DFT results

Within r²SCAN ΔSCF on r²SCAN+rVV10 geometries, an S atom (bonded to O and Hf of the surface) of adsorbed atomic S on hydroxylated monoclinic HfO$_2$($\bar{1}$11) surface (2.3 terminal OH/nm², 2.3 bridging OH/nm²) (adsorbate coverage of 0.76 per nm²) (remark: not checked against measurements; a bond of the surface opens) is found to have a ΔBE(S 2p3/2) vs. gas-phase H$_2$S (reference S bonded to 2 H) of -2.70 eV, an initial-state component of the S 2p3/2 binding energy shift with respect to S coordinated by 2 H atoms in gaseous H$_2$S of -0.04 eV and a final-state effect on the S 2p3/2 core-electron binding energy shift from S bonded to 2 H in gaseous H$_2$S of -2.66 eV.

Within r²SCAN ΔSCF on r²SCAN+rVV10 geometries, an S atom (bonded to 4 Mo of the surface) of reacted SO2 (split into 2 × O (on Mo) and S (on Mo)) on clean (110) surface of molybdenum (adsorbate coverage of 0.89 per nm²) (remark: not checked against measurements; other products may be lower) is found to have a work-function-corrected S 2p3/2 binding energy shift vs. S with 2 bonded O neighbours in SO$_2$ vapour (Φ of the adsorbate-free surface added) of -8.61 eV, an initial-state S 2p3/2 binding energy shift (vs. S bound to 2 O in gaseous SO$_2$, work function of the adsorbate-free surface added) of -3.82 eV and a final-state (FS) term of the S 2p3/2 CLS (ref. S bound to 2 O in SO$_2$ gas, adsorbate-free surface WF added) of -4.79 eV.

An S atom (bonded to 2 O, and to Ni of the surface) of intact adsorbed SO2 on bare NiSi(010), in the setting Pnma, whose b is the shortest axis (coverage 0.89 per nm²) was studied in r²SCAN ΔSCF on r²SCAN+rVV10 geometries (remark: not checked against measurements; the thin slab distorts; the surface is metastable, as it has a lower form), where its work-function-corrected S 2p3/2 binding energy shift vs. S with 2 bonded O neighbours in SO$_2$ vapour (Φ of the adsorbate-free surface added) equals -5.25 eV, its initial-state S 2p3/2 binding energy shift (vs. S bound to 2 O in gaseous SO$_2$, work function of the adsorbate-free surface added) equals -0.92 eV and its final-state (FS) term of the S 2p3/2 CLS (ref. S bound to 2 O in SO$_2$ gas, adsorbate-free surface WF added) equals -4.33 eV.

Within HSE06 ΔSCF on r²SCAN+rVV10 geometries, an S atom (in SH; bonded to H, and to Si of the surface) of reacted H2S (split into SH (on Si) and H (on C)) on adsorbate-free 4H-SiC(11$\bar{2}$0) surface (adsorbate coverage of 0.93 per nm²) (remark: not checked against measurements; other products may be lower) is found to have a ΔBE(S 2p3/2) vs. gas-phase H$_2$S (reference S bonded to 2 H) of -3.09 eV.